Simulation summary

Task: estimate the r2SCAN result for MnIr<sub>3</sub> [I4/mmm, No. 139].
Answer: magnetic moment 0.00 Bohr magnetons per atom

Q: What does r2SCAN+rVV10 give for UBr4Cl [#2]?
A: The magnetic moment is 0.00 Bohr magnetons per atom.

Q: What does r2SCAN give for Ba<sub>2</sub>ScF<sub>8</sub> [C2/m, No. 12]?
A: The magnetic moment is 0.09 Bohr magnetons per atom.

Task: estimate the r2SCAN result for ScMnPt<sub>2</sub> [Pmmm, No. 47].
Answer: magnetic moment 0.00 Bohr magnetons per atom

Q: What does r2SCAN give for Al<sub>5</sub>O<sub>8</sub> [P6<sub>3</sub>mc, No. 186]?
A: The magnetic moment is 0.08 Bohr magnetons per atom.

Task: estimate the r2SCAN+U result for BaFeP<sub>2</sub>O<sub>7</sub> [P2<sub>1</sub>/c, No. 14].
Answer: magnetic moment 0.00 Bohr magnetons per atom

Task: estimate the r2SCAN result for Sc6ZnIn5 [Cmmm].
Answer: magnetic moment 0.00 Bohr magnetons per atom

Task: estimate the r2SCAN result for Pd<sub>2</sub>TeO<sub>6</sub> [P4<sub>2</sub>/mnm, No. 136].
Answer: magnetic moment 0.00 Bohr magnetons per atom

Task: estimate the r2SCAN+rVV10 result for Li<sub>2</sub>PbPaBr<sub>8</sub> [P-1, No. 2].
Answer: magnetic moment 0.08 Bohr magnetons per atom

Task: estimate the r2SCAN+U result for monoclinic bismuth chromite.
Answer: magnetic moment 0.00 Bohr magnetons per atom
Experimentally, it has a saturation moment per atom of 0.01 μB (in a saturating field, approximate weak net moment of antiferromagnet, below 120 K).

Q: What does r2SCAN give for Na5Cd3F12 [P-62m]?
A: The magnetic moment is 0.05 Bohr magnetons per atom.

Task: estimate the r2SCAN+U result for K<sub>2</sub>FeNp<sub>3</sub>O<sub>12</sub> [P-1, No. 2].
Answer: magnetic moment 0.39 Bohr magnetons per atom